Calculated properties

## isolated neutral Cs–Pt atom pair, lowest electronic state found, classical scattering by the repulsive part of the potential, by centre-of-mass energy
scalar-relativistic MP2 results
remark: not checked against measurements; less sure, as one determinant describes the pair poorly
diffusion cross section at 1000 eV: 2.29 Å²
diffusion cross section at 3000 eV: 1.28 Å²

## isolated neutral Tc–Te atom pair, lowest electronic state found, classical scattering by the repulsive part of the potential, by centre-of-mass energy
scalar-relativistic Hartree-Fock results
remark: not checked against measurements
diffusion cross section at 100 eV: 5.65 Å²
diffusion cross section at 300 eV: 3.54 Å²
diffusion cross section at 1000 eV: 1.94 Å²
diffusion cross section at 3000 eV: 1.05 Å²

## isolated neutral Sr–Lu atom pair, lowest electronic state found, classical scattering by the repulsive part of the potential, by centre-of-mass energy
scalar-relativistic PBE0 results
remark: not checked against measurements
diffusion cross section at 100 eV: 5.11 Å²
diffusion cross section at 300 eV: 3.21 Å²
diffusion cross section at 1000 eV: 1.80 Å²
diffusion cross section at 3000 eV: 1.00 Å²

## isolated neutral Mg–Zr atom pair, lowest electronic state found, classical scattering by the repulsive part of the potential, by centre-of-mass energy
scalar-relativistic Hartree-Fock results
remark: not checked against measurements
diffusion cross section at 100 eV: 3.79 Å²
diffusion cross section at 300 eV: 2.06 Å²
diffusion cross section at 1000 eV: 0.996 Å²
diffusion cross section at 3000 eV: 0.463 Å²

## isolated neutral Sc–Br atom pair, lowest electronic state found, classical scattering by the repulsive part of the potential, by centre-of-mass energy
scalar-relativistic Hartree-Fock results
remark: not checked against measurements
diffusion cross section at 100 eV: 4.26 Å²
diffusion cross section at 300 eV: 2.49 Å²
diffusion cross section at 1000 eV: 1.20 Å²
diffusion cross section at 3000 eV: 0.588 Å²

## isolated neutral I–Xe atom pair, lowest electronic state found, classical scattering by the repulsive part of the potential, by centre-of-mass energy
scalar-relativistic ωB97M-V results
remark: not checked against measurements
diffusion cross section at 100 eV: 6.64 Å²
diffusion cross section at 300 eV: 4.04 Å²
diffusion cross section at 1000 eV: 2.20 Å²
diffusion cross section at 3000 eV: 1.16 Å²

## an isolated pair of neutral S and Ga atoms, lowest electronic state found, classical scattering by the repulsive part of the potential, by centre-of-mass energy
scalar-relativistic CCSD(T) results
remark: not checked against measurements
diffusion cross section at 100 eV: 3.21 Å²
diffusion cross section at 300 eV: 1.88 Å²
diffusion cross section at 1000 eV: 0.981 Å²
diffusion cross section at 3000 eV: 0.464 Å²

## isolated neutral Nb–Xe atom pair, lowest electronic state found, classical scattering by the repulsive part of the potential, by centre-of-mass energy
scalar-relativistic MP2 results
remark: not checked against measurements
diffusion cross section at 100 eV: 5.86 Å²
diffusion cross section at 300 eV: 3.62 Å²
diffusion cross section at 1000 eV: 1.94 Å²
diffusion cross section at 3000 eV: 1.04 Å²

## isolated neutral Fe–W atom pair, lowest electronic state found, classical scattering by the repulsive part of the potential, by centre-of-mass energy
scalar-relativistic PBE0 results
remark: not checked against measurements
diffusion cross section at 100 eV: 3.84 Å²
diffusion cross section at 300 eV: 2.57 Å²
diffusion cross section at 1000 eV: 1.53 Å²
diffusion cross section at 3000 eV: 0.853 Å²

## isolated neutral O–Zr atom pair, lowest electronic state found, classical scattering by the repulsive part of the potential, by centre-of-mass energy
scalar-relativistic PBE0 results
remark: not checked against measurements
diffusion cross section at 100 eV: 2.53 Å²
diffusion cross section at 300 eV: 1.59 Å²
diffusion cross section at 1000 eV: 0.786 Å²
diffusion cross section at 3000 eV: 0.351 Å²

## an isolated pair of neutral Tc and Ba atoms, lowest electronic state found, classical scattering by the repulsive part of the potential, by centre-of-mass energy
scalar-relativistic r²SCAN results
remark: not checked against measurements
diffusion cross section at 100 eV: 5.30 Å²
diffusion cross section at 300 eV: 3.50 Å²
diffusion cross section at 1000 eV: 1.97 Å²
diffusion cross section at 3000 eV: 1.07 Å²

## isolated neutral Co–Y atom pair, lowest electronic state found, classical scattering by the repulsive part of the potential, by centre-of-mass energy
scalar-relativistic ωB97M-V results
remark: not checked against measurements
diffusion cross section at 100 eV: 3.57 Å²
diffusion cross section at 300 eV: 2.33 Å²
diffusion cross section at 1000 eV: 1.35 Å²
diffusion cross section at 3000 eV: 0.701 Å²